{"compound": "YB12 in contact with AlN(0001)", "method": "r2SCAN", "γ_int [J/m²]": 1.96}